DFT results

orthorhombic CdZn3Sb8O16 (space group P222) by DFT-r2SCAN -> total magnetic moment per atom 0.0 μB/atom
tetragonal Li2YScGe2 (space group P-4m2) by DFT-HSE06 -> theoretical E_g 0.9 eV
body-centered tetragonal zinc(II) oxide by DFT-HSE06 -> theoretical E_g 2.5 eV; vs measured: ZnO (phase not stated): band gap = 3.4 eV (intrinsic, undoped)
rhombohedral Mg4ZnSeS4 (space group R3m) by DFT-HSE06 -> cell volume per atom 23 Å^3/atom
chalcopyrite ZnSiSb2, start: r²SCAN, carriers: holes by G₀W₀@r2SCAN, with spin-orbit coupling where it matters, at 300 K -> p-type DOS effective mass m_d* at the G₀W₀ level 0.29 m_e
GaSb (space group Pbam), (001) surface by r2SCAN+rVV10 -> surface energy 0.6 J m⁻²
Ti2TaVC4 (space group P63/mmc) by DFT-PBEsol -> shear modulus μ 216 GPa, Young's modulus (Y) 522 GPa
tetragonal NdB2C (space group P42/mbc) by DFT-r2SCAN -> formation energy from the elements -0.5 eV per atom